Calculated properties

r2SCAN run on W5Si3/GaN(10-10) contact finished: specific interface energy γ_i = 1.82 J/m²
HSE06 with spin–orbit coupling run on In0.875Al0.125Sb/InSb on InSb(110) finished: conduction band offset ΔE_c (positive if lower in the first layer) = -0.101 eV, valence band offset ΔE_v (positive if lower in the second layer) = -0.038 eV, calculated band gap E_g of the first layer = 0.216 eV, calculated band gap E_g of the second layer = 0.077 eV
r2SCAN run on germanium impurity on the Si site at an abrupt Si(110)/SiO2 interface, 1.59×10¹⁴ per cm² (remark: energies inside the oxide are probably several eV too high; an idealized interface; this method failed its lab check) finished: E(Si site, bulk SiO2) − E(main interface site) = 3.84 eV
r²SCAN+rVV10 with HSE06 band edges run on F-43m LuNiSb(100) on P63cm GdInO3(10-10) (remark: 4f levels left out) finished: valence band offset ΔE_v (positive if lower in the substrate) = 3.42 eV, conduction band offset ΔE_c (positive if lower in the substrate) = 0.22 eV
r²SCAN+rVV10 with HSE06 band edges run on delafossite CuCrO2(1-102)/tetragonal MgF2(100) finished: valence band offset ΔE_v (positive if lower in the substrate) = 5.25 eV, conduction band offset ΔE_c (positive if lower in the substrate) = -1.12 eV
r²SCAN+rVV10 run on Pb(001)/zircon-type YVO4(100) finished: metal–substrate distance = 2.30 Å
r²SCAN+rVV10 with HSE06 band edges run on I-42d SiO2(110) on Pm-3m CsAu(110) finished: valence band offset ΔE_v (positive if lower in the substrate) = -5.06 eV, conduction band offset ΔE_c (positive if lower in the substrate) = 1.70 eV
r2SCAN run on In3Co deposited on a-ZrO2 (remark: a learned potential made the glass) finished: vacuum work function of the electrode cleaved from the insulator = 4.042 eV, work of separation with slabs frozen at the interface geometry = 0.437 J/m²
r²SCAN with HSE06 band edges run on largely disordered Zr3Rh deposited on a-Al2O3, with 2 interfacial O atoms per nm² (remark: a learned potential made the glass; doubtful) finished: p-type Schottky barrier height = 4.967 eV
r²SCAN+rVV10 run on Sr(001)/Ti-terminated Mn5Si3-type Ti5Si3(0001) finished: W_sep = 1.46 J/m², adhesion energy W_ad (capped at twice the metal's surface energy) = 0.84 J/m², equilibrium contact angle = 0 deg, metal–substrate distance = 1.97 Å
dielectric-dependent PBE0 run on a-Si0.8Sm0.2O1.9 on top of GaN (remark: a learned potential made the glass; 4f levels left out) finished: calculated energy gap of the insulator = 8.192 eV
r²SCAN+rVV10 with HSE06 band edges run on I-42d CuAlSe2(110) on F-43m AlP(110) (remark: this method missed its lab check) finished: conduction band offset ΔE_c (positive if lower in the substrate) = 0.36 eV
r2SCAN run on interstitially incorporated Na at the SiO2/Si(001) boundary, graded interface structure, 1.69×10¹⁴ per cm² (remark: a lone dopant may differ; an idealized interface; this method failed its lab check) finished: energy of segregation from the silicon interior to the interface = -2.64 eV
r²SCAN+rVV10 run on hexagonal InGaO3(11-20) on top of cubic PbS(100) finished: W_sep = 1.37 J/m², shortest distance across the interface = 2.43 Å, interface dipole potential step ΔV = 0.37 eV
r²SCAN+rVV10 with HSE06 band edges run on Pnnm CaBr2(100) on P42/mbc PdSe(110) finished: valence band offset ΔE_v (positive if lower in the substrate) = -1.81 eV, conduction band offset ΔE_c (positive if lower in the substrate) = 3.16 eV
HSE06 run on interfacial sulfur impurity on silicon lattice sites, NiSi2(001) on Si(001), 1.69×10¹⁴ per cm² (remark: a lone dopant may differ; an idealized interface; the same calculation in r2SCAN failed its lab check) finished: energy on the substitutional site in the interior of Si relative to the main interface site = 0.83 eV, substitutional impurity energy in the third atomic plane of silicon, referenced to the principal interface site = 0.37 eV, energy at an interstitial site in the interface with respect to the main interfacial site = -0.06 eV, ΔE (substituting for Si in NiSi2 atomic layer 2, relative to the main interface site) = 0.00 eV, E(Si site, bulk NiSi2) − E(main interface site) = 0.69 eV